formula  space group  system  functional  remark  result
orthorhombic Rh2Ta  #71  fixed TaPd2 cell  HSE06  -  average DOS within approximately ±0.2 eV of the Fermi level 0.608 states/eV per atom; average electron speed at the Fermi level 4.549 10⁵ m/s
Ti4Al3  P6/mmm  +2% uniaxial strain along [11-20]  vdW-DF-C09  -  average DOS within approximately ±0.2 eV of the Fermi level 0.600 states/eV per atom
rhombohedral ordered Sn0.5Ge1.5C3  #160  -  rSCAN  -  average DOS within approximately ±0.2 eV of the Fermi level 0.158 states/eV per atom
MoNi7  Fm-3m  -  HSE06  doubtful: the run may have ended in a false, metastable or unconverged electronic or spin state  average DOS within approximately ±0.2 eV of the Fermi level 0.610 states/eV per atom; spin polarization near the Fermi level -5.79 %; largest atomic spin magnetic moment 1.194 μ_B
tetragonal CuRh8  #139  at 16 GPa  r2SCAN  -  average DOS within approximately ±0.2 eV of the Fermi level 1.515 states/eV per atom
rhombohedral Sn3Pd4Hf  #166  -  PBEsol  -  average DOS within approximately ±0.2 eV of the Fermi level 0.436 states/eV per atom
Cu2Ag6In  Immm  -  r2SCAN+rVV10  -  average DOS within approximately ±0.2 eV of the Fermi level 0.269 states/eV per atom
orthorhombic ZrSe3  #63  biaxially strained by -1% in the (010) plane  rev-vdW-DF2  -  average DOS within approximately ±0.2 eV of the Fermi level 0.161 states/eV per atom; strain energy 1.485 meV atom⁻¹; average in-plane stress (σ_xx + σ_yy)/2 (tensile > 0) -0.836 GPa
Zr2Ta3Cr  R-3m  +2.4% uniaxial strain along [1-100]  r2SCAN  -  average DOS within approximately ±0.2 eV of the Fermi level 1.338 states/eV per atom; strain energy 4.850 meV atom⁻¹; tension-positive uniaxial stress 3.663 GPa
trigonal Mo4Al2Nb3  #164  -1.5% uniaxial strain parallel to [1-100]  PBEsol  -  average DOS within approximately ±0.2 eV of the Fermi level 0.651 states/eV per atom; strain energy 2.140 meV atom⁻¹; tension-positive uniaxial stress -2.881 GPa
orthorhombic NiCoHfSi2  #66  biaxially strained by +1.2% in the (001) plane  r2SCAN  -  average DOS within approximately ±0.2 eV of the Fermi level 0.537 states/eV per atom; strain energy 4.579 meV atom⁻¹; average in-plane stress (σ_xx + σ_yy)/2 (tensile > 0) 4.719 GPa
Pt6AgAu  P4/mmm  -  HSE06  -  average DOS within approximately ±0.2 eV of the Fermi level 0.576 states/eV per atom
orthorhombic CrMo2W2C5  #38  (001) in-plane biaxial strain of -4.5%, no out-of-plane cell relaxation  r2SCAN  -  average DOS within approximately ±0.2 eV of the Fermi level 0.177 states/eV per atom; average in-plane stress (σ_xx + σ_yy)/2 (tensile > 0) -53.95 GPa
tetragonal Ga3Ir2Fe  #123  -  vdW-DF2  -  average DOS within approximately ±0.2 eV of the Fermi level 0.465 states/eV per atom
TiNbZn4  F-43m  -4.5% biaxial strain in the (001) plane  OFR2  -  average DOS within approximately ±0.2 eV of the Fermi level 0.944 states/eV per atom
orthorhombic Ga3PdY4  #44  -  HISS  -  average DOS within approximately ±0.2 eV of the Fermi level 0.459 states/eV per atom
VMoCr2C2  Pm  -  rMS-RPBEl  -  average DOS within approximately ±0.2 eV of the Fermi level 0.727 states/eV per atom
MnP-type IrSi  #62  +4.5% strain along the [010] axis, no transverse cell relaxation  OFR2  -  average DOS within approximately ±0.2 eV of the Fermi level 0.521 states/eV per atom; strain energy 17.56 meV atom⁻¹; tension-positive uniaxial stress 8.159 GPa
hexagonal Ni3N  #182  (10-10) in-plane biaxial strain of +3%, no out-of-plane cell relaxation  vdW-DF2  -  average DOS within approximately ±0.2 eV of the Fermi level 0.656 states/eV per atom
trigonal ordered Ga0.5In0.5As0.75Sb0.25  #156  -  HSE06  -  average DOS within approximately ±0.2 eV of the Fermi level 0.016 states/eV per atom; Voigt–Reuss–Hill shear modulus 33.34 GPa; modulus of elasticity (Hill average) 84.10 GPa; single-crystal elastic constant C11 105.7 GPa; single-crystal elastic constant C12 39.35 GPa; single-crystal elastic constant C13 27.87 GPa
rhombohedral Ga2Cu3Pt2  #160  -1.5% uniaxial strain parallel to [0001]  r2SCAN-L  -  average DOS within approximately ±0.2 eV of the Fermi level 0.392 states/eV per atom
Sr2Ni2As2N  C2/m  -1% uniaxial strain along [001]  HISS  -  average DOS within approximately ±0.2 eV of the Fermi level 0.389 states/eV per atom
Ru3Cu7  Cm  -  r2SCAN  -  average DOS within approximately ±0.2 eV of the Fermi level 0.771 states/eV per atom
Pd6AuAl2  Fmmm  -  HSE12  -  average DOS within approximately ±0.2 eV of the Fermi level 0.254 states/eV per atom
rhombohedral Al4CuGdGe2  #166  -  r2SCAN  -  average DOS within approximately ±0.2 eV of the Fermi level 0.159 states/eV per atom; spin polarization near the Fermi level 6.31 %; largest atomic spin magnetic moment 7.108 μ_B
tetragonal Ag3Pt4W  #139  -  PBEsol  -  average DOS within approximately ±0.2 eV of the Fermi level 0.564 states/eV per atom; Voigt–Reuss–Hill shear modulus 74.32 GPa; modulus of elasticity (Hill average) 198.9 GPa; single-crystal elastic constant C11 273.4 GPa; single-crystal elastic constant C12 170.8 GPa; single-crystal elastic constant C13 173.6 GPa
tetragonal Ga5FeY  #123  -  PBEsol+SOC  -  average DOS within approximately ±0.2 eV of the Fermi level 0.435 states/eV per atom
rhombohedral RhCu2Cl6  #148  -  PBEsol  -  average DOS within approximately ±0.2 eV of the Fermi level 0.860 states/eV per atom; spin polarization near the Fermi level -75.45 %; largest atomic spin magnetic moment 0.226 μ_B
cubic AlPt7  #225  -  HSE06  doubtful  average DOS within approximately ±0.2 eV of the Fermi level 0.856 states/eV per atom
tetragonal InNi2La2  #127  biaxially strained by +3.6% in the (100) plane  LDA  -  average DOS within approximately ±0.2 eV of the Fermi level 0.722 states/eV per atom; strain energy 14.67 meV atom⁻¹; average in-plane stress (σ_xx + σ_yy)/2 (tensile > 0) 3.048 GPa
tetragonal Pd2SrSi2  #129  [001], [110] shear strain component = +3.38%  HSE06  -  average DOS within approximately ±0.2 eV of the Fermi level 0.365 states/eV per atom
SrAgAl  P-62m  -  PBEsol  -  average DOS within approximately ±0.2 eV of the Fermi level 0.546 states/eV per atom; Voigt–Reuss–Hill shear modulus 25.31 GPa; modulus of elasticity (Hill average) 64.49 GPa; single-crystal elastic constant C11 69.05 GPa; single-crystal elastic constant C12 30.67 GPa; single-crystal elastic constant C13 35.09 GPa